compound & system & method & remark & result \\
\hline
Sc at the bcc Mo Σ5 (310)[001] symmetric tilt GB & substituting on the most open Mo site, one solute atom per 0.78 nm² & r2SCAN meta-GGA & this method missed its lab check & segregation energy ΔE_seg from a bulk Mo substitutional site (negative if bound) -0.34 eV \\
Cu segregated to the coincidence interface between Mo(110) and TiN(001) & substituting for Mo 1.0 Å from the interface plane, one solute atom per 0.84 nm², matched at 12:10 surface cells, rotated by 26.2°, TiN strained by -1.9% and -4.1% & r2SCAN meta-GGA & not checked against measurements; an idealized interface, with no sites tried inside the TiN & segregation energy ΔE_seg from a bulk Mo substitutional site (negative if bound) -0.50 eV \\
Co at the Mo(110)/β-Si3N4(0001) coincidence interface & one solute atom per 1.05 nm², matched at 15:2 surface cells, rotated by 19.5°, Si3N4 strained by 3.6% and 1.5% & DFT (PBEsol) & not checked against measurements; an idealized interface, with no sites tried inside the Si3N4 & impurity segregation energy from substitutional solution in bulk molybdenum, energetically most favourable site (negative if bound) -1.60 eV \\
Sn at the coincidence interface of Mo(110) with O-terminated α-quartz SiO2(0001) & substituting on the most open Mo site, one solute atom per 1.19 nm², matched at 17:6 surface cells, rotated by 4.7°, SiO2 strained by -0.9% and -4.3% & r2SCAN meta-GGA & not checked against measurements; an idealized interface, with no sites tried inside the SiO2; the partner has distorted & segregation energy ΔE_seg from a bulk Mo substitutional site (negative if bound) -0.40 eV \\